Calculated properties

Q: What does DFT-r2SCAN give for melt-quenched amorphous Si0.36N0.29H0.35 (density 2.274 g/cm³) (remark: a learned potential made the glass)?
A: The static relative permittivity is 7.09.

Q: What does DFT-r2SCAN give for melt-quenched amorphous Ta2O5-MgO (37.9 mol% Ta2O5, balance MgO) (remark: a learned potential made the glass)?
A: The static relative permittivity is 16.5.

Task: estimate the DFT-r2SCAN result for melt-quenched amorphous Al2O3-K2O-B2O3-SiO2 (29.7 mol% Al2O3, 20.3 mol% K2O and 19.5 mol% B2O3, balance SiO2) (remark: a learned potential made the glass).
Answer: static relative permittivity 5.65

Q: What does DFT-r2SCAN give for melt-quenched amorphous Hf0.67Si0.23La0.1O1.44N0.34 (remark: a learned potential made the glass)?
A: The static relative permittivity is 16.9.

Q: What does DFT-r2SCAN give for amorphous Ge80Hf20 oxide (remark: a learned potential made the glass)?
A: The static relative permittivity is 7.93.

Task: estimate the DFT-r2SCAN result for melt-quenched amorphous ZrO2-Y2O3-TiO2 (21.2 mol% Y2O3 and 7.3 mol% TiO2, balance ZrO2) (remark: a learned potential made the glass).
Answer: static relative permittivity 21.6

Task: estimate the DFT-r2SCAN result for amorphous As36Sb20In13S31 (remark: a learned potential made the glass).
Answer: static relative permittivity 26.0

Q: What does DFT-r2SCAN give for melt-quenched amorphous SnO2-In2O3-ZrO2 (35.9 mol% ZrO2 and 19.8 mol% In2O3, balance SnO2) (remark: a learned potential made the glass)?
A: The static relative permittivity is 17.0.